HSE06 on r2SCAN geometries gives interstitial Cu in a-SiCN:H with 39 at.% H (q = +2, E_F = E_g/2 above the VBM, average of the lowest-energy sites of all cells) (remark: not checked against measurements; the glass is a bond-switching model; an electronic state is unsure; the glass settled further in some cells) a solution energy (against a free Cu atom) of 1.27 eV.
r2SCAN on r2SCAN+rVV10 geometries predicts that one H2O molecule in compacted amorphous SiO2 (min.-energy site, 1 cell, d(center–nearest atom) = 1.6 Å in pristine glass, min. contact d(H···O) = 1.64 Å) (remark: not checked against measurements; the glass is a bond-switching model) has a solution energy (from the free gas, negative if bound) of -0.45 eV.
optB86b-vdW on r2SCAN geometries predicts that W on Al's site in NiAl (Pm-3m) (remark: not checked against measurements) has a solution energy (against bulk W and bulk Al) of 2.33 eV.
r2SCAN predicts that Mn replacing N in Mo2N (I4_1/amd) (element-rich limits at μ_i = μ_i(pure element) or where a vacancy formation energy reaches zero, other compounds neglected) (remark: not checked against measurements; the host's order may not be its lowest; the perfect host can distort, which makes this less sure) has a solution energy (Mo-rich, Mn from bulk Mn) of 4.45 eV and a solution energy (N-rich, Mn from bulk Mn) of 4.49 eV.
HSE06 on r2SCAN geometries gives interstitially incorporated Ga in amorphous Si3N4 (q = +1, E_F = E_g/2 above the VBM, average of the lowest-energy sites of all cells) (remark: not checked against measurements; a learned potential made the glass; the guest binds to a flaw of the glass in some cells; the glass settled further in some cells) a solution energy (against a free Ga atom) of -1.72 eV.
rev-vdW-DF2 on r2SCAN+rVV10 geometries gives one Kr atom in sp²-hybridized amorphous BN (min.-energy site, 1 cell, d(center–nearest atom) = 3.19 Å in pristine glass, min. contact d(Kr···B) = 3.19 Å) (remark: not checked against measurements; the glass is a bond-switching model) a solution energy (from the free gas, negative if bound) of -0.40 eV.
RPBE on r2SCAN geometries predicts that Li replacing W in WC (P-6m2) (element-rich limits at μ_i = μ_i(pure element) or where a vacancy formation energy reaches zero, other compounds neglected) (remark: not checked against measurements) has a solution energy (W-rich, Li from bulk Li) of 4.04 eV and a solution energy (C-rich, Li from bulk Li) of 3.63 eV.
PBEsol on r2SCAN geometries gives Au replacing Mo in MoSi2 (I4/mmm) (element-rich limits at μ_i = μ_i(pure element) or where a vacancy formation energy reaches zero, other compounds neglected) (remark: not checked against measurements; may not be converged with the cell's size) a solution energy (Mo-rich, Au from bulk Au) of 3.82 eV and a solution energy (Si-rich, Au from bulk Au) of 2.02 eV.